First-principles data

Compound  Symmetry  Theory  Result
GeNa2PbSe2Te2  Fmm2  r2SCAN  average distance between each Te atom and its closest neighbour 2.595 Å
ordered ScTe1.75Se0.25  P1  r2SCAN  average distance between each Te atom and its closest neighbour 2.817 Å
BCu2InSeTe3  P1  HSE06  average distance between each Te atom and its closest neighbour 2.295 Å
GeBiTe2Se  C2  r²SCAN+D3(BJ)  average distance between each Te atom and its closest neighbour 2.585 Å; average distance between each Se atom and its closest neighbour 2.379 Å